Computed values

Formula  System  Functional  Remark  ⁷¹Ga C_Q [MHz]  Asymmetry parameter η of the electric field gradient tensor
a-InGaZnO<sub>4</sub> (low density, 5.53 g/cc)  Ga atom (neighbours O at 1.83, 1.83 and 1.86 Å; H at 1.67 Å; nearest metal In at 3.02 Å; 1.67 Å from the defect) at an O vacancy holding one H (charge +1; as H on metal; the missing O was bonded to 2 In, 1 Ga and 1 Zn; nearest metals Ga at 1.7 Å, Zn at 2.0 Å, In at 2.6 Å, In at 2.9 Å and Ga at 3.2 Å)  LAK on r2SCAN geometries  such values missed their lab check; a learned potential made the glass  -15.3  0.61